First-principles data

[DFT-HSE06] ordered NiSe0.5S1.5, 2D sheet: valence band maximum below the vacuum level = 5.80 eV
[DFT-r2SCAN] Si2CGe (space group Cm), (010) facet, film 10.0 angstroms in thickness: valence band maximum below the vacuum level = 4.86 eV
[DFT-HSE06] MgAc2O4 (space group I4/mmm), (100) surface, 3.9 Å film: valence band maximum below the vacuum level = 4.91 eV
[BEEF-vdW] YGaSe2 (space group R-3m), (11-20) surface, 8.1 Å film: valence band maximum below the vacuum level = 4.59 eV
[DFT-HSE06] La2FeAlO6 (space group I4/m), (100) facet, film 8.1 angstroms in thickness (remark: not the ground state): valence band maximum below the vacuum level = 6.44 eV
[HISS] Mg2Al2S2Se3, sheet: valence band maximum below the vacuum level = 5.62 eV
[DFT-HSE06] ordered In0.4Al0.6Sb (space group Imm2), (010) facet, film 11.1 angstroms in thickness: valence band maximum below the vacuum level = 5.08 eV
[PBEsol+D3(BJ)] ordered MgS0.5Se0.5 (space group I-42d), (110) facet, film 10.2 angstroms in thickness: valence band maximum below the vacuum level = 6.26 eV
[DFT (LDA)] TlHClBr (space group Cm), (010) facet, film 15.0 angstroms in thickness: valence band maximum below the vacuum level = 6.32 eV
[DFT-PBEsol] Cd4Se3Te (space group R3m), (11-20) surface, 10.9 Å film: valence band maximum below the vacuum level = 5.49 eV
[TASK] WMo2SSe5 (space group Cm), 2D sheet, 2 monolayers (remark: doubtful): valence band maximum below the vacuum level = 5.46 eV
[SG4] Ba3SiO (space group Pnma), (001) facet, film 7.4 angstroms in thickness: valence band maximum below the vacuum level = 1.63 eV
[N12] Ca2ZnNAs (space group P21/m), (010) facet, film 3.8 angstroms in thickness: valence band maximum below the vacuum level = 2.51 eV
[DFT-r2SCAN] CaPb2O2Cl2, 2D sheet: valence band maximum below the vacuum level = 6.39 eV
[DFT-PBEsol] Ga2AlAsTe3 (space group Cm), (010) facet, film 10.2 angstroms in thickness: valence band maximum below the vacuum level = 4.85 eV
[vdW-DF-cx] AlBN2 (space group R3m), (11-20) facet, film 5.7 angstroms in thickness: valence band maximum below the vacuum level = 5.39 eV
[DFT (LDA)] Cd2ZnSeTe2 (space group Cm), (010) facet, film 4.4 angstroms in thickness: valence band maximum below the vacuum level = 5.65 eV
[DFT-HSE06] silicon (space group C2/m), (110) facet, 10.8 Å slab, dangling bonds saturated with H: valence band maximum below the vacuum level = 5.73 eV
[BLYP] CdZn2S3 (space group R3m), (11-20) facet, film 3.9 angstroms in thickness: valence band maximum below the vacuum level = 5.71 eV
[r²SCAN+D3(BJ)] cadmium diarsenide (space group P41212), (001) facet, film 20.6 angstroms in thickness: valence band maximum below the vacuum level = 4.72 eV
[DFT (LDA)] CdInSbS (space group R3m), (11-20) facet, film 6.6 angstroms in thickness: valence band maximum below the vacuum level = 5.34 eV
[DFT-HSE06] Fr5HF4 (space group I4/m), (100) facet, film 9.7 angstroms in thickness: valence band maximum below the vacuum level = 3.50 eV
[rMS-RPBEl] Ba6PtAs2 (space group C2/m), (010) facet, film 4.6 angstroms in thickness: valence band maximum below the vacuum level = 2.04 eV
[DFT-r2SCAN] SrHOBr (space group C2/m), (010) facet, film 4.2 angstroms in thickness: valence band maximum below the vacuum level = 6.38 eV